First-principles data

## Zr5As2Te4 (R-3m, rhombohedral)
r²SCAN+rVV10 results
calculated bandgap: 0.0 eV

## V2PtGa (P4/mmm, tetragonal)
r²SCAN results
total magnetic moment per atom: 0.0 μB per atom

## NbMn2P12 (C2/c, monoclinic)
r²SCAN results
total magnetic moment per atom: 0.0 μB per atom

## YPd (Cmcm, orthorhombic)
r²SCAN results
unscreened plasma frequency: 4.76 eV
√⟨v_F²⟩: 5.49 ×10⁵ m/s
product of resistivity and mean free path: 12.4 ×10⁻¹⁶ Ω m²
plasma frequency along the direction where it is lowest: 3.63 eV
max. plasma freq.: 5.78 eV
product of resistivity and electron mean free path along the most favourable axis: 8.72 ×10⁻¹⁶ Ω m²